{"compound": "rhombohedral magnesium indium selenide (MgIn₂Se₄)", "space_group": "#166", "method": "r2SCAN+rVV10", "hole mass (in the ab plane) [m_e]": 1.6}